Simulation summary

Task: estimate the PW6B95-D3(BJ) on a saddle from the learned potential OrbMol-v2 result for the gas-phase oxidative addition TaHCp2 + Si2H6 → TaH(SiH3)2Cp2 (remark: not checked against measurements; DFT didn't confirm this saddle; strong spin-orbit coupling is left out).
Answer: transition-state electronic energy relative to the separated reactants, triplet path 78.7 kJ mol⁻¹

Q: What does ωB97M-V on a saddle from the learned potential OrbMol-v2 give for the gas-phase oxidative-addition pathway from RuH<sub>2</sub>(PF<sub>3</sub>)<sub>3</sub> + SiH<sub>4</sub> to RuH<sub>3</sub>(SiH<sub>3</sub>)(PF<sub>3</sub>)<sub>3</sub> (remark: not checked against measurements; DFT didn't confirm this saddle)?
A: The TS electronic energy relative to the isolated reactants (singlet surface, step 2 of 2) is -109.0 kJ mol⁻¹.

Task: estimate the PW6B95-D3(BJ) on a saddle from the learned potential OrbMol-v2 result for the gas-phase ligand exchange Rh(EtCp)(CO)2 + Al(CH3)3 → Rh(CH3)(CO)2 + Al(EtCp)(CH3)2 (remark: not checked against measurements; DFT didn't confirm this saddle).
Answer: TS electronic energy relative to the isolated reactants (singlet surface, step 2 of 2) 24.8 kJ mol⁻¹

Task: estimate the r²SCAN-D4 on a saddle from the learned potential OrbMol-v2 result for the gas-phase ligand exchange Ir(EtCp)(cod) + AlCl3 → Ir(cod)Cl + Al(EtCp)Cl2 (cod: 1,5-cyclooctadiene) (remark: not checked against measurements; DFT didn't confirm this saddle).
Answer: TS electronic energy relative to the isolated reactants (singlet surface, step 1 of 2) 0.8 kJ mol⁻¹

Q: What does PBE0-D3(BJ) on a saddle from the learned potential OrbMol-v2 give for the gas-phase ligand exchange Ir(cod)Cp + AlCl3 → Ir(cod)Cl + AlCpCl2 (cod: 1,5-cyclooctadiene) (remark: not checked against measurements; DFT didn't confirm this saddle)?
A: The TS electronic energy relative to the isolated reactants (singlet surface, step 1 of 2) is -1.1 kJ mol⁻¹.

Q: What does ωB97M-V on a saddle from the learned potential OrbMol-v2 give for gas-phase ligand exchange between IrHF<sub>5</sub> and BH<sub>3</sub> to form IrH<sub>2</sub>F<sub>4</sub> and BH<sub>2</sub>F (remark: not checked against measurements; DFT didn't confirm this saddle; strong spin-orbit coupling is left out)?
A: The doublet transition-state energy without ZPE, relative to the free reactants is 24.2 kJ mol⁻¹.

Q: What does ωB97M-V on a saddle from the learned potential OrbMol-v2 give for gas-phase ligand exchange between PtF<sub>6</sub> and SiCl<sub>4</sub> to form PtClF<sub>5</sub> and SiCl<sub>3</sub>F (remark: not checked against measurements; DFT didn't confirm this saddle; strong spin-orbit coupling is left out)?
A: The transition-state electronic energy relative to the separated reactants, triplet path, step 1 of 2 is -44.2 kJ mol⁻¹.

Q: What does ωB97M-V on a saddle from the learned potential OrbMol-v2 give for gas-phase silyl group transfer between ReF<sub>6</sub> and Si<sub>2</sub>H<sub>6</sub> producing Re(SiH<sub>3</sub>)F<sub>5</sub> and SiH<sub>3</sub>F (remark: not checked against measurements; DFT didn't confirm this saddle; strong spin-orbit coupling is left out)?
A: The doublet transition-state energy without ZPE, relative to the free reactants is 119.9 kJ mol⁻¹.